Calculations on MgAgSeSO6 (Cm) with SevenNet-l3i5 (machine-learned potential) yield a maximum zone-centre vibrational frequency of the computational cell of 1029 cm-1.